According to r2SCAN on r2SCAN+rVV10 geometries, one CH4 molecule in compacted SiO2 glass (remark: not checked against measurements; the glass is a bond-switching model) has a median percolation barrier for permeation through 5 glass cells, each measured from the free gas of 2.93 eV and an energy barrier for diffusion along the easiest path through the glass (highest point minus lowest-energy site, median of 5 supercells) of 2.66 eV. According to r2SCAN with spin–orbit coupling + Boltzmann transport with a constant mean free path, La3PbC [Pm-3m] (r2SCAN structure) (remark: not checked against measurements) has a transverse ordinary magnetoresistance Δρ/ρ0 (three-axis mean, B × mean free path = 100 T·nm) of 0.47 %, a transverse ordinary magnetoresistance Δρ/ρ0 (three-axis mean, B × mean free path = 1000 T·nm) of 15 %, a longitudinal orbital MR ratio [ρ(B) − ρ(0)]/ρ(0) at Bℓ = 100 T nm, three-axis mean of 0.080 % and a longitudinal orbital MR ratio [ρ(B) − ρ(0)]/ρ(0) at Bℓ = 1000 T nm, three-axis mean of 1.6 %.